DFT results

crystal, space group, measured, functional, magnetic moment [μ_B/atom]
AgFeO2, R-3m, -, DFT-PBEsol, 0.26
Ni3Pt, Imm2, Ni0.75Pt0.25 (alloy): saturation moment per atom 0.44 μB, DFT-PBEsol, 0.57